DFT results

According to rev-vdW-DF2//r2SCAN+rVV10, bis(ethylcyclopentadienyl)ruthenium adsorbed on a full inhibitor layer of 3-hexyne (bound by hexyne → C6H9* + ½ H2; 3.4 per nm²), less one molecule per cell, on bare W(110) surface (1.48 nm² of surface per supercell) (remark: not checked against measurements) has a molecular E_ads, negative for exothermic adsorption of -0.77 eV.
According to HSE06-D3(BJ)//r2SCAN+rVV10, bis(ethylcyclopentadienyl)ruthenium adsorbed on amorphous WO3 with an OH density of 4.1 nm⁻², as a model of native W oxide (1.46 nm² of surface per supercell) (remark: not checked against measurements; one patch of a glass that a learned potential made) has a molecular E_ads, negative for exothermic adsorption of -1.25 eV.
According to r2SCAN molecular dynamics, one impact of a neutral 6.8 eV Xe atom on bare Pt(111) surface (polar angle of incidence 45°, impact parameters of 0.70 Å and 1.57 Å with respect to two first-layer Pt atoms, surface temperature 0 K, depth counted downward from the top host atom) (remark: one trajectory, not a mean) has a potential energy gain after 1.3 fs of -0.07 eV, a potential energy gain after 24 fs of -0.11 eV, a potential energy gain after 44.4 fs of -0.11 eV, a potential energy gain after 64.9 fs of 0.02 eV, a potential energy gain after 85.8 fs of 0.57 eV and a potential energy gain after 108.1 fs of 1.74 eV.
At the r2SCAN + transition-state theory with a kT/h prefactor level, a Si dangling bond with two C back-bonds and one N back-bond near the nitridated SiO2/4H-SiC(11-20) interface (0.6 Å into the 4H-SiC from interface 1, total charge 0, reaction: Si-H + H2O → Si-OH + H2) (remark: one path at one site in one model; not checked against measurements) shows a log10(k_forward [s⁻¹]), ZPE included, at 125 °C of 1.3, a log10(k_forward [s⁻¹]), ZPE included, at 400 °C of 6.3, a log10(k_rev/s⁻¹) with zero-point energy correction at 125 °C of -5.6 and a log10(k_rev/s⁻¹) with zero-point energy correction at 400 °C of 2.2.